First-principles data

Formula & Space group & Case & Functional & Distance from the Mn atom to its nearest neighbour, As (charge +1) [Å] & Displacement of the Mn atom from the lattice site (charge +1) [Å] & Distance from the Mn atom to its nearest neighbour, As (charge 0) [Å] & Displacement of the Mn atom from the lattice site (charge 0) [Å] & Distance from the Mn atom to its nearest neighbour, As (charge -1) [Å] & Displacement of the Mn atom from the lattice site (charge -1) [Å] \\
\hline
zinc-blende AlAs & F-43m & Mn on Al's site & HSE06 & 2.49 & 0.01 & 2.49 & 0.02 & 2.51 & 0.02 \\